Within rev-vdW-DF2, a 2D sheet of ordered SnS$_{0.5}$Se$_{0.5}$ (No. 38) (thickness of 4 layers) (remark: doubtful) is found to have an ionization potential of 4.53 eV.
Within HSE06@PBE, a (110)-oriented slab of GaN (t ≈ 8 Å, outermost Ga atoms replaced with Al) is found to have a calculated E$_g$^dir of 3.035 eV.